Calculated properties

According to BEEF-vdW on rescaled rev-vdW-DF2 geometries, the NiSi(010) slab with one Zn atom substituted at the Ni site 1.6 Å below its Ni/Si-terminated surface (axes chosen so that b < a < c) (remark: the same calculation in rev-vdW-DF2 missed its lab check on pure metals; metastable, as a structure with a displaced host atom lies lower) has an energy to replace one nickel atom with zinc, using solid zinc and ferromagnetic solid nickel as reservoirs of 1.83 eV and an energy of segregation from the corresponding site 5.0 Å deep to this site (negative if favorable) of -0.23 eV.
According to r2SCAN+rVV10 on rescaled rev-vdW-DF2 geometries, one Rh atom filling a monovacancy 2.1 Å beneath the Mo(110) surface (remark: the same calculation in rev-vdW-DF2 missed its lab check on pure metals) has a reaction energy ΔE for host + Rh(s) → Rh-substituted host + Mo(s) of 0.61 eV and an energy of segregation from the corresponding site 4.4 Å deep to this site (negative if favorable) of 0.01 eV.
At the RPBE on rescaled rev-vdW-DF2 geometries level, a single Cl_Si defect 4.4 Å beneath the Si-terminated (111) surface of C54-TiSi₂ (a < b < c setting) (remark: the same calculation in rev-vdW-DF2 missed its lab check on pure metals; the clean surface is partly reconstructed) shows a substitution energy ΔE_sub (Cl source: HCl gas minus 0.5 H₂, Si sink: solid Si) of 2.68 eV.
At the r2SCAN+rVV10 on rescaled rev-vdW-DF2 geometries level, W_Mo in MoSi₂(101̄1) (hexagonal, Si termination, site depth 1.2 Å) (remark: the same calculation in rev-vdW-DF2 missed its lab check on pure metals) shows a reaction energy ΔE for host + W(s) → W-substituted host + Mo(s) of 0.50 eV and an energy of segregation from the corresponding site 4.6 Å deep to this site (negative if favorable) of -0.02 eV.